Compound  Case  Method  q$_B$(reacting Ti, TS) from Bader charge analysis [e]  q$_B$(reacting N, TS) from Bader charge analysis [e]  q$_B$(reacting C, TS) from Bader charge analysis [e]  q$_B$(reacting H, TS) from Bader charge analysis [e]
clean (100) surface of TiN  reaction HfCpCl3 → C5H4Cl3Hf* + H* (by C-H scission, with the H going to the surface's N; HfCpCl3 = trichloro(cyclopentadienyl)hafnium), lateral cell area: 1.16 nm²  r2SCAN+rVV10  1.81  -1.75  -0.56  0.37